Calculations on NO on α-quartz SiO2(0001) with 9.7 geminal silanols per nm² (coverage 0.70 × 10¹⁴ cm⁻², molecular state) with r2SCAN+rVV10 yield a sum of the net atomic Bader charges over the adsorbate of 0.00 e, an adsorption-induced vacuum level shift of -0.04 eV and a modulus of the adsorbate's Hirshfeld-projected spin magnetic moment of 0.97 Bohr magnetons.
Calculations on the reaction O-H* + MoO2Br2 → O-MoO2Br* + HBr on β-Si3N4(0001) with 6.0 OH/nm² and 6.0 NH/nm² (in-plane cell area 1.50 nm²) with ωB97M-V//r2SCAN+rVV10 (remark: r2SCAN+rVV10 missed its lab check on barriers; the slab has a lower form) yield an Ea from the adsorbed state of 0.99 eV and an ETS − E(separated reactants) of 0.21 eV.
With DFT (r2SCAN), we obtain for interstitial Na at the I1 stacking fault on (0001) in ZnO in P63mc (in the q = +1 charge state) (remark: not checked against measurements) a minimum segregation energy over sites in the planar fault, for the side of the polar fault on which the defect has the lower energy, negative if bound to the fault of 0.676 eV and a dopant segregation energy at the most favorable site near the fault, taken from the side of the polar fault with the lower dopant energy, negative values meaning segregation is favored of 0.003 eV.
With DFT (r2SCAN), we obtain for the Zn-O pair (Zn on Cu's site and interstitial O) in Cu in Fm-3m (108-site supercell, 1.98 Å apart, sharing no host neighbours, O beside 5 Cu) (remark: not checked against measurements) a pair binding energy (positive when binding is favorable) of 0.073 eV.
Calculations on the reaction PCl3 → PCl2* + Cl* on bare Si0.5Ge0.5(100) in the p(2×2) buckled-dimer reconstruction (surface cell area 1.22 nm², p = 10 Pa) with transition-state theory on r2SCAN+rVV10 (remark: this method missed its lab check on sticking probabilities; an upper limit; no saddle was found; one random arrangement of the alloy) yield a lg(r_net / s⁻¹) per site, competing pathways excluded, T = 150 °C of 4.3, a lg(r_net / s⁻¹) per site, competing pathways excluded, T = 250 °C of 4.3, a lg(r_net / s⁻¹) per site, competing pathways excluded, T = 350 °C of 4.3 and a lg(r_net / s⁻¹) per site, competing pathways excluded, T = 450 °C of 4.2.
With optB88-vdW//rev-vdW-DF2, we obtain for Mo(NH)Cl2* rearrangement to Mo(HCl)NCl* over Mo/N-terminated β-Mo2N(001) (remark: this method puts whole depositions too far uphill) a reaction energy E_rxn, non-interacting separate adsorbates of 1.82 eV.
With optB88-vdW//rev-vdW-DF2, we obtain for the reaction Ru(EtCp)(dmpd)* → Ru(EtCp)* + dmpd* on Ru(0001) precovered with 0.6 (EtCp) per nm² (1.59 nm² cell, dmpd: 2,4-dimethylpentadienyl) (remark: the same calculation in rev-vdW-DF2 missed its lab check on clean surfaces' barriers; any barrier to entering the layer is left out; only an estimate, as no saddle converged) a TS energy vs. gas-phase reactant of -0.48 eV.
With optB88-vdW//rev-vdW-DF2, we obtain for the reaction Ni(acac)2* → Ni(acac)* + acac* on Ni/Si-terminated NiSi(111) (acac: acetylacetonate) (remark: this method puts whole depositions too far uphill; an adsorbed state has a lower form, perhaps behind a barrier) a reaction energy E_rxn, non-interacting separate adsorbates of -2.44 eV.
With r2SCAN+rVV10 with HSE06 band edges, we obtain for Cl(i) in zinc-blende InP (each chemical potential set to the energy per atom of the pure element) (remark: a lower state may be missing; not checked against measurements) a formation energy (EF = Eg/2) of 0.99 eV and a most stable charge state with the Fermi level at midgap of 1 e.
Calculations on SiCl3CH3 adsorbed on the Co/Si termination of CoSi(100) with r2SCAN+rVV10//rev-vdW-DF2 (remark: the same calculation in rev-vdW-DF2 missed its lab check; an adsorbed state has a lower form, perhaps behind a barrier; the slab's lower magnetic state isn't used) yield an E_ads (negative if bound) of -0.80 eV and an E_form using CH4, SiH4, HCl and H2 gases as references of -3.29 eV.
Calculations on the gas-phase reaction SOCl2 → SOCl + Cl with a collision-limit estimate on r2SCAN-D4//PBE0-D3(BJ) (remark: not checked against measurements) yield a log10 of an upper bound on the high-pressure rate constant in s⁻¹ at 200 °C of -7.5, a log10 of an upper bound on the high-pressure rate constant in s⁻¹ at 300 °C of -3.2 and a log10 of an upper bound on the high-pressure rate constant in s⁻¹ at 400 °C of -0.3.
With scalar-relativistic MP2, we obtain for an isolated pair of neutral S and Mo atoms (lowest electronic state found, head-on collision, by centre-of-mass energy) (remark: not checked against measurements; less sure, as one determinant describes the pair poorly) a closest-approach distance at 1 eV of 1.652 Å.
Calculations on the reactant complex of the gas-phase ligand exchange Ni(CH2CHCH2)Cp + AlH3 → NiHCp + AlH2(CH2CHCH2) (spin singlet) with ωB97X-D3(BJ) yield a nickel–carbon distance for the bond that the reaction cleaves of 2.00 Å, a Ni-C Mayer bond order (bond broken by the reaction) of 1.90, an aluminum–hydrogen distance for the bond that the reaction cleaves of 1.72 Å, an Al-H Mayer bond order (bond broken by the reaction) of 0.48, a Ni-H internuclear distance for the bond formed in going from reactants to products of 1.55 Å and a MBO(Ni–H) for the bond formed during the reaction of 0.49.
With RPBE//r2SCAN+rVV10, we obtain for the reaction MoCl5 → MoCl4* + Cl* (dissociative adsorption) on bare Nb(110) surface (in-plane supercell area 1.23 nm²) (remark: not checked against measurements; other bonds change too) a reaction energy with the separated reactants as the zero of energy, to the product of -6.95 eV.
With DFT (r2SCAN), we obtain for V(Sr) in antiferrodistortive SrTiO3 (in the q = -2 charge state) a Q_O (Bader, single atom at r = 2.7 Å from the defect centre) of -1.26 e, a 5-atom average of the O net atomic charge (Bader) at 2.8 Å from the defect center of -1.26 e, a 6-atom average of the O net atomic charge (Bader) at 2.9 Å from the defect center of -1.27 e, a 4-atom average of the Ti net atomic charge (Bader) at 3.3 Å from the defect center of 2.29 e, a 6-atom average of the Sr net atomic charge (Bader) at 3.9 Å from the defect center of 1.62 e and a Q_O (Bader, single atom at r = 4.7 Å from the defect centre) of -1.32 e.
Calculations on interstitial H near the SiO2/Si(111) interface (depth of 2.0 Å in amorphous SiO2 from interface 2, 1 O neighbor(s) in charge state +1, 1 H neighbor(s) in charge state -1) with DFT (r2SCAN) (remark: one site in one model; the defect moves or rebonds away from this site; the same calculation in HSE06 missed its lab check) yield an effective correlation energy U (negative for negative-U behavior), charge state 0 of 0.33 eV.
With ωB97M-V/SMD//B3LYP-D4 with no outer waters, we obtain for [TeO(OH)2(H2O)] in water (sawhorse structure, 2S + 1 = 1) a HOMO energy of -10.320 eV, an ε_LUMO (orbital may be diffuse) of 0.553 eV, a gas-to-solution transfer energy (continuum solvent model) of -122.1 kJ/mol and a dipole moment of 5.35 D.
Calculations on the reaction Sc(acac)3(g) + 6 Al(C2H5)3(g) → Al3Sc(s) + 3 Al(C2H5)2(acac)(g) + 12 C2H4(g) + 6 H2(g) (acac: acetylacetonate) with RPBE//rev-vdW-DF2 (remark: this method missed its lab check, putting depositions too far uphill) yield a ΔE_elec of reaction of 7.71 eV, a reaction free energy at 200 °C with each gas at 1 bar of -2.20 eV, a reaction free energy at 300 °C with each gas at 1 bar of -3.93 eV and a reaction free energy at 400 °C with each gas at 1 bar of -5.64 eV.
Calculations on monoclinic (P21/c) ZrO2 with Y on 6.25% and Ga on 6.25% of cation sites and compensating vacancies on 3.12% of O sites (relaxed lattice parameters and positions (zero stress), one Zr28Y2Ga2O62 SQS, no configurational averaging) with DFT (PBEsol) (remark: not checked against measurements) yield a pseudocubic short-axis length of 5.160 Å, an intermediate pseudocubic lattice parameter of 5.199 Å and a length of the longest pseudocubic cell edge of 5.292 Å.
Calculations on the B + Hf system (two neutral atoms in free space) (CM-frame energies, classical scattering off the repulsive wall of the lowest electronic state found) with scalar-relativistic CCSD(T) (remark: not checked against measurements; less sure, as one determinant describes the pair poorly) yield a momentum-transfer cross section at 100 eV of 2.48 Å², a momentum-transfer cross section at 300 eV of 1.45 Å², a momentum-transfer cross section at 1000 eV of 0.698 Å² and a momentum-transfer cross section at 3000 eV of 0.318 Å².
With r2SCAN+rVV10, we obtain for the reaction OH* + triazole → C2H2N3* + H2O (triazole = 1,2,4-triazole) on amorphous HfO2 film surface with an areal OH density of 6.7/nm² (in-plane cell area 1.19 nm²) (remark: this method missed its lab check on barriers; a lower path may exist; one patch of a glass that a learned potential made) an Ea from the adsorbed state of 0.68 eV and an ETS − E(separated reactants) of -0.83 eV.
Calculations on gaseous MoCl4(OtBu)⁺ (singlet, rearranged, cation of: (tert-butoxo)tetrachloromolybdenum) with ωB97X-D3(BJ) yield a shortest Mo–Cl distance of 2.189 Å and a Mo–O interatomic distance of 1.624 Å.
With r2SCAN + a Boltzmann size-effect model, we obtain for ScRuSi in Pnma ((011) top surface, current along [100], single crystal with fully diffuse surfaces) (remark: not checked against measurements; its bulk resistivity comes from a calculation that missed its lab check) a resistivity at 295 K for a film thickness of 5 nm of 163 μΩ·cm, a resistivity at 295 K for a film thickness of 10 nm of 147 μΩ·cm and a resistivity at 295 K for a film thickness of 20 nm of 139 μΩ·cm.
With B3LYP-D4/C-PCM, we obtain for TS2 for cleavage of the W–O bond of the WO3 model cluster WO2(OH)-OWO2OH by H2SO4 in water (3 further explicit waters, etchant at 1 mol/L, its parts already together, a path on which the metal first binds the new group; at this point: W-O forms) a W–O_LG distance (LG: leaving group) of 1.941 Å, an absolute value of the imaginary frequency of 60 1/cm, a W-O distance (forming bond) of 2.965 Å and an angle between the incoming and leaving groups at the reaction center of 85 degrees.